Compound & Case & Theory & Remark & Only stable charge state within the gap of amorphous InGaZnO$_{4}$ [e] \\
\hline
Ga on Si's site near the interface of amorphous SiO2 on amorphous InGaZnO4 (model 2) & 5.7 Å into the amorphous SiO2 from interface 1, at a site bonded to 4 O & TASK & one site in one model; shallow levels aren't counted & -1 \\